First-principles data

Task: estimate the r2SCAN result for the Mössbauer signal from 193Ir nuclei in CuIrSiS₄ (Imma).
Answer: quadrupole splitting (QS) at the Ir site -1.37 mm/s, electric field gradient Vzz at Ir -8.53 ×10²¹ V/m² and EFG asymmetry parameter η at the Ir site 0.52

Task: estimate the r2SCAN result for the Mössbauer signal from 193Ir nuclei in Sr₂IrZn₃Ga₄ (P4̄m2).
Answer: quadrupole splitting (QS) at the Ir site -1.11 mm/s, electric field gradient Vzz at Ir -7.23 ×10²¹ V/m² and EFG asymmetry parameter η at the Ir site 0.00

Task: estimate the r2SCAN+rVV10 result for the 197Au Mössbauer spectrum of Rb2CuAuI6 (C2/m).
Answer: quadrupole splitting (QS) at the Au site 0.80 mm/s, electric field gradient Vzz at Au 7.58 ×10²¹ V/m² and EFG asymmetry parameter η at the Au site 0.08

Q: What does r2SCAN give for the 193Ir Mössbauer spectrum of La5IrAu2N (Cmc21)?
A: The quadrupole splitting (QS) at the Ir site is -1.08 mm/s, the electric field gradient Vzz at Ir is -6.92 ×10²¹ V/m² and the EFG asymmetry parameter η at the Ir site is 0.26.